DFT results

- gallium zinc oxide (amorphous, 5 Ga per 1 Zn), Ga atom (neighbours O at 1.84, 1.84 and 1.85 Å; H at 1.57 Å; nearest metal Ga at 3.08 Å; 1.57 Å from the defect) at interstitial H (charge -1; as H on metal; nearest metals Ga at 1.6 Å, Ga at 2.1 Å, Ga at 3.0 Å, Ga at 3.1 Å and Zn at 3.3 Å): LAK ΔSCF on r²SCAN geometries (remark: not checked against measurements; a learned potential made the glass; usually not the lowest form at this charge; includes a lasting rearrangement of the glass; without the cell's charged background, about 0.2 eV higher per unit of positive charge) core-level Ga 2p binding-energy shift (relative to its element's mean in the defect-free film) 0.19 eV
- a-In–Ga–Zn–O with cation ratio In:Ga:Zn = 1:3:6, Ga atom (with a share of the trapped electrons; neighbours O at 1.85, 1.94 and 1.97 Å; nearest metal Ga at 2.58 Å; 1.32 Å from the defect) at an O vacancy (charge 0; the missing O was bonded to 2 Ga and 1 Zn; nearest metals Ga at 1.3 Å, Ga at 1.3 Å, Zn at 3.0 Å, Zn at 3.0 Å and Zn at 3.5 Å): HSE06 ΔSCF on r²SCAN geometries (remark: not checked against measurements; a learned potential made the glass; includes a lasting rearrangement of the glass) core-level Ga 2p binding-energy shift (relative to its element's mean in the defect-free film) -0.48 eV
- low-density a-InGaZnO4 model with ρ = 4.75 g·cm⁻³, Ga atom (neighbours O at 1.83, 1.92, 1.92 and 2.06 Å; H at 1.71 Å; nearest metal Zn at 2.89 Å; 1.71 Å from the defect) at interstitial H (charge -1; as H on metal; nearest metals Ga at 1.7 Å, In at 2.0 Å, In at 2.4 Å, In at 3.2 Å and Ga at 3.4 Å): r²SCAN ΔSCF (remark: not checked against measurements; a learned potential made the glass; usually not the lowest form at this charge; without the cell's charged background, about 0.2 eV higher per unit of positive charge) core-level Ga 2p binding-energy shift (relative to its element's mean in the defect-free film) -0.30 eV
- amorphous Al2O3 on amorphous InGa3Zn2O8, Ga atom (bonded to 1 H at 1.65 Å and 3 O at 1.79 to 1.89 Å; bonded to the added H; 0.6 Å into the amorphous InGa3Zn2O8 from the interface) at an O vacancy with added 2 H (charge +2; 0.9 Å into the amorphous InGa3Zn2O8 from the interface) in a stack: PBEsol ΔSCF on HSE06 geometries (remark: atoms' shifts narrowly missed their lab check; one small model of the interface; includes a wider rearrangement of the stack) core-level Ga 2p binding-energy shift (relative to the same atom without the defect) 0.51 eV, initial-state part of the Ga 2p shift (relative to the same atom without the defect) 0.73 eV, final-state (screening) part of the Ga 2p shift (relative to the same atom without the defect) -0.22 eV
- amorphous Ga2O3 (a-Ga2O3), Ga atom (neighbours O at 1.85, 1.89, 1.91 and 2.28 Å; H at 1.59 Å; nearest metal Ga at 2.91 Å; 1.59 Å from the defect) at an O vacancy holding one H (charge +1; as H on metal; the missing O was bonded to 3 Ga; nearest metals Ga at 1.8 Å, Ga at 2.0 Å, Ga at 2.3 Å, Ga at 3.1 Å and Ga at 3.2 Å): HSE06 ΔSCF on r²SCAN geometries (remark: not checked against measurements; a learned potential made the glass; without the cell's charged background, about 0.2 eV higher per unit of positive charge) core-level Ga 2p binding-energy shift (relative to its element's mean in the defect-free film) -0.38 eV
- a-In–Ga–Zn–O with cation ratio In:Ga:Zn = 1:1:4, Ga atom (neighbours O at 1.83, 1.85 and 1.87 Å; H at 1.61 Å; nearest metal Zn at 2.87 Å; 1.61 Å from the defect) at an O vacancy holding two H (charge 0; as two H on metals; the missing O was bonded to 2 Ga and 1 Zn; nearest metals Zn at 1.9 Å, Ga at 1.9 Å, Ga at 2.1 Å, Ga at 3.0 Å and Ga at 3.1 Å): LAK ΔSCF on r²SCAN geometries (remark: not checked against measurements; a learned potential made the glass; includes a lasting rearrangement of the glass) core-level Ga 2p binding-energy shift (relative to its element's mean in the defect-free film) 0.10 eV
- a-In–Ga–Zn–O with cation ratio In:Ga:Zn = 2:1:2, Ga atom (with a share of the trapped electrons; neighbours O at 1.90, 1.91 and 1.92 Å; nearest metal Ga at 2.57 Å; 1.36 Å from the defect) at an O vacancy (charge 0; the missing O was bonded to 2 Ga and 1 Zn; nearest metals Ga at 1.4 Å, Ga at 1.7 Å, Zn at 2.0 Å, Zn at 3.0 Å and In at 3.2 Å): r²SCAN ΔSCF (remark: not checked against measurements; a learned potential made the glass) core-level Ga 2p binding-energy shift (relative to its element's mean in the defect-free film) -0.02 eV
- wurtzite GaN (space group P63mc), S on N's site next to interstitial H, charge 0, atom: Ga with 1 H at 1.61 Å, 3 N at 1.95 to 1.96 Å and 1 S at 2.35 Å, 1.6 Å from the defect: HSE06 ΔSCF on r²SCAN geometries (remark: such values missed their lab check, which had only other elements) core-level Ga 2p binding-energy shift (relative to the perfect crystal) -0.39 eV
- amorphous In-Ga oxide (In:Ga = 3:1), Ga atom (neighbours O at 1.84, 1.84, 1.90 and 1.93 Å; nearest metal In at 3.03 Å), defect-free, quenched sample 3: HSE06 ΔSCF on r²SCAN geometries (remark: not checked against measurements; a learned potential made the glass) core-level Ga 2p binding-energy shift (relative to its element's mean in the defect-free film) 0.31 eV
- GaAs, pair made of an As vacancy and H in an interstitial position, charge +2, atom: Ga with 1 H at 1.61 Å and 3 As at 2.46 Å, 1.6 Å from the defect: HSE06 ΔSCF on r²SCAN geometries (remark: such values missed their lab check, which had only other elements; one k-point can split like atoms by about 0.3 eV) core-level Ga 2p binding-energy shift (relative to the perfect crystal) 0.33 eV
- a-In–Ga–Zn–O with cation ratio In:Ga:Zn = 5:1:3, Ga atom (neighbours O at 1.93, 1.93, 1.99 and 2.03 Å; H at 1.66 Å; nearest metal Zn at 3.12 Å; 1.66 Å from the defect) at an O vacancy holding two H (charge 0; as two H on metals; the missing O was bonded to 3 In and 1 Ga; nearest metals Ga at 1.9 Å, In at 2.3 Å, In at 2.3 Å, In at 2.4 Å and In at 3.5 Å): r²SCAN ΔSCF (remark: not checked against measurements; a learned potential made the glass) core-level Ga 2p binding-energy shift (relative to its element's mean in the defect-free film) 0.13 eV
- amorphous In-Ga oxide (In:Ga = 1:2), random atom, defect-free: LAK ΔSCF on r²SCAN geometries (remark: not checked against measurements; a learned potential made the glass) core-level Ga 2p binding-energy shift (relative to its element's mean in the defect-free film, mean over 4 sites) 0.04 eV, core-level Ga 2p binding-energy shift (relative to its element's mean in the defect-free film, lowest of 4 sites) -0.11 eV, core-level Ga 2p binding-energy shift (relative to its element's mean in the defect-free film, highest of 4 sites) 0.13 eV, scatter (1σ) of the core-level Ga 2p binding-energy shift (over 4 sites) 0.11 eV, core-level In 3d binding-energy shift (relative to its element's mean in the defect-free film, mean over 4 sites) 0.18 eV, core-level In 3d binding-energy shift (relative to its element's mean in the defect-free film, lowest of 4 sites) -0.11 eV
- a-In–Ga–Zn–O with cation ratio In:Ga:Zn = 3:1:2, Ga atom (neighbours O at 1.84, 1.85 and 1.89 Å; H at 1.55 Å; nearest metal Ga at 3.00 Å; 1.55 Å from the defect) at an O vacancy holding one H (charge -1; as H on metal; the missing O was bonded to 2 In and 1 Ga; nearest metals Ga at 1.8 Å, In at 2.2 Å, In at 2.4 Å, Ga at 3.4 Å and Zn at 3.5 Å): LAK ΔSCF on r²SCAN geometries (remark: not checked against measurements; a learned potential made the glass; it may ionize in a larger cell; metals trap two of the electrons, and in HSE06 such forms are almost never as stable as charge +1; without the cell's charged background, about 0.2 eV higher per unit of positive charge) core-level Ga 2p binding-energy shift (relative to its element's mean in the defect-free film) -0.08 eV
- a-In–Ga–Zn–O with cation ratio In:Ga:Zn = 1:2:1, Ga atom (neighbours O at 1.79, 1.87, 1.89 and 2.01 Å; nearest metal Zn at 2.77 Å; 2.5 Å from the defect) at an O vacancy (charge +2; the missing O was bonded to 3 Ga; nearest metals Ga at 2.5 Å, Ga at 2.7 Å, Ga at 3.3 Å, Zn at 3.3 Å and Zn at 3.4 Å): r²SCAN ΔSCF (remark: not checked against measurements; a learned potential made the glass; includes a lasting rearrangement of the glass; without the cell's charged background, about 0.2 eV higher per unit of positive charge) core-level Ga 2p binding-energy shift (relative to its element's mean in the defect-free film) 0.96 eV
- SiO2 on the polar faces of GaN, Ga atom (bonded to 3 N at 1.87 to 1.89 Å; 1.0 Å into the GaN from the interface at the Ga face (0001) of GaN) in a stack: r²SCAN ΔSCF on HSE06 geometries (remark: atoms' shifts narrowly missed their lab check; one small model of the interface) core-level Ga 2p binding-energy shift (relative to the mean line inside the GaN) 0.84 eV
- Al2O3 on (0001) Al0.25Ga0.75N, Ga atom (bonded to 3 N at 2.02 to 2.04 Å and 1 Al at 2.61 Å; 1.5 Å from the defect's centre; 0.7 Å into the Al0.25Ga0.75N from the interface at the Ga face (0001) of Al0.25Ga0.75N) at an O vacancy (charge 0; 0.8 Å into the amorphous Al2O3 from the interface at the Ga face (0001) of Al0.25Ga0.75N) in a stack: r²SCAN ΔSCF on HSE06 geometries (remark: atoms' shifts narrowly missed their lab check; one small model of the interface; the glass has partly ordered) core-level Ga 2p binding-energy shift (relative to the same atom without the defect) -0.54 eV
- a-In–Ga–Zn–O with cation ratio In:Ga:Zn = 2:1:1, Ga atom (with a share of the trapped electrons; neighbours O at 1.89, 2.01 and 2.06 Å; nearest metal Ga at 2.63 Å; 1.43 Å from the defect) at an O vacancy (charge 0; the missing O was bonded to 2 Ga and 1 Zn; nearest metals Ga at 1.4 Å, Ga at 1.5 Å, Zn at 2.1 Å, Ga at 2.8 Å and Ga at 3.7 Å): LAK ΔSCF on r²SCAN geometries (remark: not checked against measurements; a learned potential made the glass) core-level Ga 2p binding-energy shift (relative to its element's mean in the defect-free film) -0.03 eV
- a-In–Ga–Zn–O with cation ratio In:Ga:Zn = 2:3:1, Ga atom (neighbours O at 1.85, 1.86 and 1.86 Å; H at 1.61 Å; nearest metal Ga at 3.08 Å; 1.61 Å from the defect) at an O vacancy holding one H (charge +1; as H on metal; the missing O was bonded to 1 In, 2 Ga and 1 Zn; nearest metals Ga at 2.0 Å, Ga at 2.2 Å, Zn at 2.2 Å, In at 2.6 Å and Ga at 2.9 Å): HSE06 ΔSCF on r²SCAN geometries (remark: not checked against measurements; a learned potential made the glass; includes a lasting rearrangement of the glass; without the cell's charged background, about 0.2 eV higher per unit of positive charge) core-level Ga 2p binding-energy shift (relative to its element's mean in the defect-free film) 0.13 eV
- a-In–Ga–Zn–O with cation ratio In:Ga:Zn = 1:4:1, Ga atom (neighbours O at 1.89, 1.91, 1.92, 1.94 and 2.20 Å; nearest metal Ga at 3.00 Å; 2.07 Å from the defect) at an O vacancy (charge +2; the missing O was bonded to 1 In and 2 Ga; nearest metals Ga at 2.1 Å, Ga at 2.3 Å, Ga at 2.5 Å, In at 2.9 Å and Ga at 2.9 Å): HSE06 ΔSCF on r²SCAN geometries (remark: not checked against measurements; a learned potential made the glass; without the cell's charged background, about 0.2 eV higher per unit of positive charge) core-level Ga 2p binding-energy shift (relative to its element's mean in the defect-free film) 0.81 eV
- amorphous Al2O3 on amorphous In3GaZn2O8, Ga atom (bonded to 6 O at 1.87 to 2.28 Å; 3.1 Å from the defect's centre; at the interface) at an O vacancy (charge 0; 2.8 Å into the amorphous In3GaZn2O8 from the interface) in a stack: PBEsol ΔSCF on HSE06 geometries (remark: atoms' shifts narrowly missed their lab check; one small model of the interface; includes a wider rearrangement of the stack; not converged with the cell's size) core-level Ga 2p binding-energy shift (relative to the same atom without the defect) 0.29 eV, initial-state part of the Ga 2p shift (relative to the same atom without the defect) 0.27 eV
- amorphous In-Ga-Zn oxide (In:Ga:Zn = 3:1:1), Ga atom (neighbours O at 1.79, 1.82, 1.83 and 1.90 Å; nearest metal Zn at 3.16 Å), defect-free, quenched sample 4: r²SCAN ΔSCF (remark: not checked against measurements; a learned potential made the glass) core-level Ga 2p binding-energy shift (relative to its element's mean in the defect-free film) -0.17 eV
- amorphous SiO2 film on amorphous InGaZnO4, Ga atom (bonded to 3 O at 1.79 to 1.85 Å and 1 F at 1.90 Å; bonded to the added F; 2.7 Å into the amorphous InGaZnO4 from the interface) at an O vacancy with added F (charge +1; 1.3 Å into the amorphous InGaZnO4 from the interface) in a stack: r²SCAN ΔSCF on HSE06 geometries (remark: atoms' shifts narrowly missed their lab check; one small model of the interface; includes a wider rearrangement of the stack) core-level Ga 2p binding-energy shift (relative to the mean line inside the amorphous InGaZnO4 without the defect) 0.52 eV
- Al0.25Ga0.75N/GaN(0001) with the Al0.25Ga0.75N coherently strained to the substrate, Ga atom (bonded to 3 N at 1.86 to 1.87 Å; 2.4 Å from the defect's centre; 1.7 Å into the GaN from the interface at the N face (000-1) of GaN) at an N vacancy (charge +3; 0.9 Å into the GaN from the interface at the N face (000-1) of GaN) in a stack: r²SCAN ΔSCF on HSE06 geometries (remark: atoms' shifts narrowly missed their lab check; one small model of the interface; the alloy is an ordered stand-in) core-level Ga 2p binding-energy shift (relative to the mean line inside the GaN without the defect) 1.72 eV
- cassiterite (SnO2), pair made of a F atom occupying an O lattice site and a Ga atom occupying a Sn lattice site, charge 0, atom: Ga with 5 O at 1.91 to 2.00 Å and 1 F at 2.29 Å, part of the defect: HSE06 ΔSCF on r²SCAN geometries (remark: such values missed their lab check, which had only other elements) core-level Ga 2p binding-energy shift (relative to Ga on Sn's site at charge -1) 0.72 eV
- Ge, pair made of Ga at a substitutional site and H in an interstitial position, at the measured lattice, charge 0, atom: Ga with 1 H at 1.72 Å and 3 Ge at 2.40 Å, part of the defect: r²SCAN ΔSCF (remark: such values missed their lab check, which had only other elements; one k-point can split like atoms by about 0.3 eV) core-level Ga 2p binding-energy shift (relative to Ga on Ge's site at charge -1) 0.73 eV, initial-state part of the Ga 2p shift (relative to Ga on Ge's site at charge -1) 0.66 eV, final-state (screening) part of the Ga 2p shift (relative to Ga on Ge's site at charge -1) 0.07 eV
- a-In–Ga–Zn–O with cation ratio In:Ga:Zn = 1:3:2, Ga atom (neighbours O at 1.80, 1.83 and 1.88 Å; H at 1.63 Å; nearest metal Ga at 3.05 Å; 1.63 Å from the defect) at an O vacancy holding two H (charge 0; as two H on metals; the missing O was bonded to 2 Ga and 1 Zn; nearest metals Ga at 1.9 Å, Ga at 2.0 Å, Zn at 2.2 Å, Ga at 3.1 Å and Ga at 3.2 Å): HSE06 ΔSCF on r²SCAN geometries (remark: not checked against measurements; a learned potential made the glass) core-level Ga 2p binding-energy shift (relative to its element's mean in the defect-free film) -0.05 eV